Simulation summary

Within ωB97M-V//ωB97X-D3(BJ), gaseous SiBr(NMe2) (name: bromo(dimethylamido)silicon) is found to have a Si 3s share of the orbital emptied by vertical ionization of 32 %, a Si 3p share of the orbital emptied by vertical ionization of 30 %, a Br 4p share of the orbital emptied by vertical ionization of 27 % and a root-mean-square radius of the orbital emptied by vertical ionization of 1.9 Å.
the gas-phase dissociative ionization e⁻ + TiF(NH2) → Ti(NH2) + F⁺ + 2 e⁻ was studied in PBE0-D3(BJ)//ωB97X-D3(BJ) (remark: not checked against measurements), where its thermochemical threshold energy at 0 K equals 23.76 eV.
The reaction [C5H13O2Si]* + Ru(tmm)(CO)3 → [C5H13O2Si]Ru(tmm)(CO)2* + CO (Ru(tmm)(CO)3 = tricarbonyl(trimethylenemethane)ruthenium) at a full inhibitor layer of trimethoxy(propyl)silane (bound by Si(nPr)(OMe)3 + H* → SiC5H13O2* + CH4O; 2.8 per nm²) on a-SiO₂ (4.1 OH/nm²) (at a gas pressure of 10 Pa, in a 1.45 nm² simulation cell) was studied in transition-state theory on ωB97M-V//r2SCAN+rVV10 (remark: not checked against measurements; an unconfirmed saddle; one patch of a glass that a learned potential made; the slab has a lower form; with estimated vibrations), where its Arrhenius activation energy of the reaction from the adsorbed state (250 °C) equals 1.50 eV, its log10 of the rate constant of the reaction from the adsorbed state in s⁻¹ (250 °C) equals -2.5, its log10 of the reverse rate constant in s⁻¹ (250 °C) equals 8.3 and its log10 of the reaction probability per collision (250 °C) equals -16.3.
An O atom (bonded to 1 In, 1 Ga and 1 Zn at 1.81 to 2.03 Å) in InGaZnO₄ (amorphous, quench rate = 3 K/ps) (quenched sample no. 4, free of defects) was studied in r2SCAN with semicore states (remark: such values missed their lab check; a learned potential made the glass), where its quadrupole coupling C_Q of ¹⁷O equals 5.48 MHz.
Within B3LYP-D4/C-PCM, the second transition state in the aqueous cleavage of the Si-O bond of Si(OH)3-OB(OH)2 (a cluster model of borosilicate glass) by water (helped by H3PO4) (3 further explicit waters, etchant at 1 mol/L, associative path; at this point: 2 H transfers) is found to have a Si-O distance (bond to the leaving group) of 1.811 Å and a magnitude of the imaginary frequency of 515 cm-1.
Within ωB97M-V/SMD//B3LYP-D4, the aqueous cleavage of the Zr-N bond of Zr(OH)3-NHZr(OH)3 (a cluster model of the oxidised surface of a nitride of Zr) by OH⁻ (3 further explicit waters, etchant at 1 mol/L, hydrolysis) (remark: this method missed its lab check; no saddle was found, so a constrained structure stands in for it; includes the metal's uptake of water; the metal may hold too few waters; forms with a further bridge, which can be much lower, were left out) is found to have an electronic energy of the transition state relative to the separated reactants (Zr-N breaks) of -192.7 kJ/mol.
Within DFT-LDA, La-doped wurtzite AlN with La on 8.33% of cation sites ((0001) film, in-plane biaxial strain +1%, a single quasi-random Al₄₄La₄N₄₈ configuration) (remark: the same calculation in HSE06 missed its lab check) is found to have a calculated band gap (counting any defect levels) of 2.9 eV.
Within HISS, a near-interface hydrogen interstitial in SiO₂/Si(001) model 2 (7.3 Å into the Si from interface 1, bonded to 2 Si at charge +1, bonded to 1 Si at charge -1, Fermi level at the VBM of Si, against H2 molecules) (remark: one site in one model; its depth differs with its charge; not checked against measurements) is found to have a formation energy (charge -1) of 2.82 eV.
The etch step (*Si)2SiCl2 + Cl(g) → (*Si)SiCl3 + *Si• (Cl• breaking the Si-Si back bond; once the site has reacted with 1 Cl2) on (2×1) Si(100) with Cl on every dimer atom, one each (surface area of 1.18 nm² per cell) was studied in RPBE//r2SCAN+rVV10 (remark: r2SCAN+rVV10 missed its lab check on barriers; includes the strain of a crowded layer; semilocal DFT tends to lower or remove radicals' barriers; the path was followed in a higher electronic state; the saddle may be that of another motion), where its activation barrier (from the adsorbed state) equals 0.45 eV and its reverse barrier equals 2.04 eV.
the reaction Ru(tmm)(CO)2* → Ru(tmm)(CO)* + CO* on Ru(0001) (tmm: trimethylenemethane) was studied in r2SCAN+rVV10//rev-vdW-DF2 (remark: this method puts whole depositions too far uphill), where its reaction energy (each species adsorbed separately) equals -0.47 eV.
Within harmonic transition-state theory on optB88-vdW//rev-vdW-DF2, the reaction Sc(cyclo[CCHCHCHCH])* → Sc* + cyclo[CCHCHCHCH]* on Al/Sc-terminated Al3Sc(111) precovered with 10.3 N per nm² (1.16 nm² cell) (remark: the same calculation in rev-vdW-DF2 missed its lab check on clean surfaces' barriers; the surface itself rearranges; the barrier may be far too high, as the path may not begin at the reactant's lowest pose; the saddle has no imaginary mode on a rigid slab; the layer rearranges into a higher form than its reference, and a lower one may exist; may include a further rebuilding of the surface) is found to have a log10 of the backward rate constant in s⁻¹ (300 °C, per site at unit coverages) of 2.2.
interstitial O₂ in amorphous In-Zn-O (In:Zn = 1:5) (cavity-adjacent site, triplet η¹-O₂ when q = 0, terminal O not metal-coordinated, bound O at r(Zn–O) = 2.27 Å, EC − EF = 0, relative to O₂(g)) was studied in r2SCAN meta-GGA (remark: a learned potential made the glass; not checked against measurements, and a related check on crystals missed; without dispersion; one site in one model), where its formation energy (charge 0) equals 1.13 eV, its formation energy (charge -1) equals 0.54 eV and its formation energy (charge -2) equals -0.11 eV.
interstitial C at the (103)[010] symmetric tilt grain boundary in C11b WSi₂ (solute concentration at the boundary of 1 atom/1.00 nm²) was studied in DFT (PBEsol) (remark: not checked against measurements), where its segregation energy from an interstitial site in bulk WSi2 (negative if bound) (most stable site) equals -2.69 eV.
Within ωB97X-D3(BJ), gaseous SrF2 (name: strontium difluoride) is found to have a harmonic wavenumber (mode 1 of 3 in ascending order) of 82 cm-1, a harmonic wavenumber (mode 2 of 3 in ascending order) of 467 cm-1 and a harmonic wavenumber (mode 3 of 3 in ascending order) of 474 cm-1.
SiCl₄ on a Ge(100)-(2×1) slab whose dimers each hold one OH and one H, with all OH on the same side of the row (non-dissociative adsorption, θ = 0.78 nm⁻²) was studied in HSE06-D3//r2SCAN+rVV10 (remark: not checked against measurements; at best metastable, as a reacted form is lower in r2SCAN+rVV10), where its adsorption energy (negative if bound) equals -0.60 eV.
Within DD-r2SCAN, Fe substituting for Si in zinc blende SiGe (atomically ordered alloy, net magnetization 5 μB/cell (q = -1), 4 μB/cell (q = -2)) is found to have a mass-weighted displacement ΔQ between the charge states (-1/-2) of 0.81 amu^½ Å and a largest displacement of an atom between the charge states (-1/-2) of 0.03 Å.
An interstitial Na atom in zinc blende BP was studied in HSE06 + a hydrogenic model with r2SCAN's band mass (remark: a lower state may be missing; this method missed its lab check), where its transition level above valence band (+1/0) equals 1.91 eV and its transition level below conduction band (+1/0) equals 0.06 eV.
Within r2SCAN meta-GGA, Si substituting for Al in RuAl in Pm-3m, #221 is found to have a relaxation volume (216-site supercell) of -2.4 Å³, a distance from the defect atom to the nearest Ru atom of 2.53 Å and a Bader charge of the Si defect atom of 0.58 e.
Trimethylgallium adsorbed on a full inhibitor layer of aniline (bound by aniline + OH* → C6H6N* + H2O; 4.5 per nm²), less one molecule per cell, on a-Al₂O₃ (7.2 OH/nm²) (A = 1.11 nm² per cell) was studied in r2SCAN+rVV10 (remark: not checked against measurements; one patch of a glass that a learned potential made; the slab has a lower form), where its molecular adsorption energy (negative if bound) equals -0.94 eV.
A Zn atom (neighbours O at 1.89, 1.98, 1.99 and 2.14 Å; H at 1.71 Å; nearest metal Zn at 2.77 Å; 1.71 Å from the defect) at interstitial H (charge 0; as H on metal; nearest metals Zn at 1.7 Å, Zn at 1.7 Å, Zn at 2.4 Å, Ga at 3.0 Å and Ga at 3.3 Å) in amorphous Ga-Zn oxide (Ga:Zn = 1:5) was studied in HSE06 on r2SCAN geometries (remark: a learned potential made the glass; the isotropic part lacks core polarization; this form is never the stable one in HSE06), where its isotropic ⁶⁷Zn hyperfine coupling equals -56.6 MHz, its principal ⁶⁷Zn hyperfine value (smallest in size) equals -34.8 MHz, its principal ⁶⁷Zn hyperfine value (middle in size) equals -64.2 MHz and its principal ⁶⁷Zn hyperfine value (largest in size) equals -70.6 MHz.
the conversion of adsorbed Al(CH₃)₂Cl and adsorbed TaI₅ into adsorbed Al(CH₃)₂ClI and adsorbed TaI₄ on Al-terminated Al₃Ta(110) was studied in r2SCAN+rVV10//rev-vdW-DF2 (remark: this method puts whole depositions too far uphill), where its reaction energy (each species adsorbed separately) equals -0.73 eV.
Within HSE06 on r2SCAN geometries, an In atom (bonded to 5 O; 3.86 Å from the defect) at an O vacancy holding two H (charge +2; as one H on metal and a hydroxyl; the missing O was bonded to 3 In; nearest metals In at 1.8 Å, In at 2.5 Å, In at 2.7 Å, Zn at 3.3 Å and In at 3.5 Å) in amorphous 3:1:1 indium-gallium-zinc oxide (remark: such values missed their lab check, which had only other elements; a learned potential made the glass; the sign means little, as η is near 1) is found to have a quadrupole coupling C_Q of ¹¹⁵In of 102 MHz.
Within RPBE, bcc Mo Σ5 (001) twist grain boundary containing Ge (solute concentration at the boundary of 1 atom/0.99 nm²) (remark: the same calculation in r2SCAN missed its lab check) is found to have a segregation energy from a substitutional site in bulk Mo (negative if bound) (most stable site) of -0.82 eV.
Within r2SCAN-D4//ωB97X-D3(BJ), the reaction InCl₃(AsH₃)(g) + e⁻ → InCl₂(AsH₃)⁻(g) + Cl(g) (remark: not checked against measurements) is found to have a thermochemical threshold energy at 0 K of 0.81 eV.
Within r2SCAN+rVV10, W_5 on clean monoclinic HfO₂(-111) (energetically best mounded or standing shape) is found to have a shortest W-W distance within the cluster of 2.33 Å, a shortest distance to a surface O atom of 2.04 Å, a net Bader charge on the cluster of 0.66 e, a net Hirshfeld spin moment on the cluster of 0.0 μB and an adhesion energy against the free cluster frozen in this shape (positive if bound) of 7.83 eV.
Within r2SCAN meta-GGA, an O vacancy near the interface of amorphous SiO2 on amorphous InGaZnO4 (model 2) (3.4 Å into the amorphous InGaZnO4 from interface 2, at a site bonded to 1 Ga + 1 In + 1 Zn) (remark: one site in one model; the glass itself may hold the carrier; includes a wider rearrangement of the stack; a lower structure may be missing; the same calculation in HSE06 missed its lab check) is found to have a transition level above valence band of amorphous InGaZnO4 (+2/0) of 1.36 eV.
the gas-phase dissociation RuMeF → RuMe + F was studied in B2GP-PLYP-D3(BJ)//ωB97X-D3(BJ) (remark: not checked against measurements), where its bond dissociation energy at 0 K equals 4.52 eV.
aqueous In-N scission with OH⁻ as the etching species (In(OH)₂(H₂O)-NHIn(OH)₂(H₂O) cluster for InN) (explicit solvation by 3 extra waters, 1 molar etchant, hydrolytic mechanism) was studied in ωB97M-V/SMD//B3LYP-D4 (remark: this method missed its lab check; the metal has fewer neighbors than in many solids, so may react far more easily than its film; the metal may hold too few waters; ωB97M-V's barriers on metals are below measured ones; forms with a further bridge, which can be much lower, were left out), where its gas-phase electronic part of the Gibbs energy barrier at 25 °C equals 41.8 kJ/mol, its continuum solvation part of the Gibbs energy barrier at 25 °C equals 20.7 kJ/mol, its zero-point part of the Gibbs energy barrier at 25 °C equals -5.7 kJ/mol, its thermal enthalpy part of the Gibbs energy barrier at 25 °C equals -0.8 kJ/mol and its entropic (-TΔS) part of the Gibbs energy barrier at 25 °C equals 0.6 kJ/mol.
the gas-phase reaction MoOF4 + SiH(OSiH3)3 → MoO(Si(OSiH3)3)F3 + HF (second reactant: a molecular model of a hydride; surface modeled: silica) was studied in ωB97X-D3(BJ), where its reaction entropy at 298 K and 1 bar equals -24.4 J/(mol K) and its zero-point contribution to the reaction enthalpy equals -2.2 kJ/mol.
the gas-phase reaction Zr(NMe2) → Zr + NMe2 was studied in a collision-limit estimate on ωB97M-V//PBE0-D3(BJ) (remark: not checked against measurements; a ground state's spin is unsure; spin-orbit coupling is treated only roughly), where its log10 of an upper bound on the high-pressure rate constant in s⁻¹ (200 °C) equals -19.5, its log10 of an upper bound on the high-pressure rate constant in s⁻¹ (300 °C) equals -13.1 and its log10 of an upper bound on the high-pressure rate constant in s⁻¹ (400 °C) equals -8.7.
Within HSE06 hybrid DFT, wurtzite AlN with Li on 4.17% of the cation sites and Hf on 8.33% of the cation sites (stress-free, one quasi-random Al42Hf4Li2N48 cell, single domain) (remark: not checked against measurements) is found to have an elastic constant C11 of 355 GPa, an elastic constant C12 of 136 GPa, an elastic constant C13 of 116 GPa, an elastic constant C33 of 307 GPa and an elastic constant C44 of 110 GPa.
gaseous Si(iBu)Cl2 (name: dichloro(isobutyl)silicon) was studied in r2SCAN-D4//ωB97X-D3(BJ) (remark: this method's mean absolute error is over its lab check's limit), where its adiabatic electron affinity equals 2.00 eV.